DFT results

According to r²SCAN, PbRb2Te3O12 (R-3m) has an effective mass of conduction electrons within the a–b plane of 0.36 mₑ and an electron effective mass along c of 0.35 mₑ.

According to r²SCAN, Al2CuPtNi2Ti2 (P-4m2) has an enthalpy of formation of -0.7 eV/atom.

At the r²SCAN level, ZnAg3 (I4/mmm) shows a perceptual lightness L* of 96, a CIELAB red-green coordinate a* of -5, a colour coordinate b* of 26 and a chroma in the CIE L*a*b* colour space of 26.

According to r²SCAN+rVV10 shifted to the HSE06 gap, AuK2AsS4 (P2_1/m) has a n (λ = 589 nm, E at 13° to a) of 2.20, a refractive index at 589 nm at 15° to the c axis of 2.39 and a refractive index n along [010] at λ = 589 nm of 2.70.

According to r²SCAN, Al5Zn3La2 (P-4m2) has a closest Zn–Al contact distance of 2.48 Å, a smallest zinc–zinc separation d_min of 2.55 Å, a smallest aluminum–aluminum separation d_min of 2.66 Å and a closest La–Al contact distance of 3.27 Å.

At the r²SCAN+U level, monoclinic FeNbO4 (P2/c) shows an enthalpy of formation of -2.5 eV/atom.

According to r²SCAN, Cd2Hg (I4/mmm) has an elastic constant C11 of 48.4 GPa, an elastic constant C12 of 41.9 GPa, an elastic constant C13 of 36.3 GPa, an elastic constant C33 of 150 GPa, an elastic constant C44 of 18.9 GPa and an elastic constant C66 of 5.1 GPa.

At the r²SCAN level, Ru4Zr3Sb (R-3m) shows a Vzz at the Sb nucleus of -0.41 ×10²¹ V/m², an EFG asymmetry (Sb) of 0.00, a Sb quadrupolar coupling magnitude of 5.39 MHz and a highest Sb NQR frequency of 1.62 MHz.

At the r²SCAN level, spinel In2ZnO4 shows an avg. Bader charge (Zn) of 1.34 e, an avg. Bader charge (In) of 1.92 e and an avg. Bader charge (O) of -1.30 e.

At the r²SCAN level, ThCrBaN4 (P2_1/m) shows a calculated direct gap Eg^dir of 2.12 eV and a calculated band gap with SOC of 1.93 eV.

At the r²SCAN level, PtSr3KO6 (R-3c) shows a number of 3p electrons per potassium atom in filled states of 5.9, a DOS-weighted average of E − EF over occupied K 3p states of -12.32 eV, a number of 5d electrons per platinum atom in filled states of 7.4, a DOS-weighted average of E − EF over occupied Pt 5d states of -4.30 eV, a number of 2p electrons per oxygen atom in filled states of 5.1 and a DOS-weighted average of E − EF over occupied O 2p states of -2.24 eV.

At the HSE06 level, V2InNa3O8 (C2/m) shows a calculated band gap of 4.9 eV.